DFT results

When PaCsSe3 (space group Pm-3m, cubic) is calculated with r2SCAN+rVV10, the energy above hull is 0.0 meV/atom, the cohesive energy is 4.79 eV/atom, the density is 6.01 g/cm³ and the formation energy with spin-orbit coupling is -1.650 eV/atom.
When C20H24CoN14O4 (space group P-1, triclinic) is calculated with r2SCAN+rVV10, the energy above hull is 216 meV/atom, the cohesive energy is 4.81 eV/atom and the density is 1.66 g/cm³.